Computed values

Task: estimate the hybrid DFT (HSE06) result for a regular O atom (as a self-trapping site) near the interface of amorphous HfO2 on amorphous In3GaZn2O8 (at a depth of 1.3 Å in amorphous In3GaZn2O8 from interface 1, with 1 Hf and 2 In nearest neighbors) (remark: one site in one model; shallow levels aren't counted).
Answer: stable charge state at the VBM of amorphous In3GaZn2O8 2 e and stable charge state at the CBM of amorphous In3GaZn2O8 0.00 e